Cd$_4$Se$_3$S in Pmn2$_1$, orthorhombic, lithium at an interstitial site by the study of a defect (r2SCAN, against HSE06's band edges) => defect's formation energy in mid-gap, under the growth that favours it -0.11 eV, interstitial's formation energy in mid-gap, from its element -1.56 eV
Ba$_3$ZnO$_4$ in C2/c, monoclinic, spin polarisation off by r2SCAN+rVV10 => formation energy -2.47 eV per atom
Tl2HfO3 in P21/m by r2SCAN+rVV10 => binding energy of chains 428 meV/Å
MgCd$_4$Te$_5$ in R3m, rhombohedral by r2SCAN+rVV10 => magnetic moment 0.00 μB per atom
La$_5$Pb$_2$As in Pbam, orthorhombic, (1 0 0) face by r2SCAN+rVV10 => work function 2.78 eV
Ba$_6$Ga$_5$N in R$\bar{3}$c, rhombohedral, (10$\bar{1}$4) face by r²SCAN => adsorption energy of whole NH3 in r2SCAN -0.66 eV
BiScSe$_3$ in P2$_1$/m, monoclinic by DD-r2SCANH with spin-orbit coupling => excess of the least direct gap over the band gap by DD-r2SCANH 0.34 eV
CaHgO$_2$ in R$\bar{3}$m, rhombohedral, start: r²SCAN by G0W0@r2SCAN => least direct gap by G0W0 from r2SCAN 4.87 eV, excess of the least direct gap over the band gap by G0W0 from r2SCAN 0.44 eV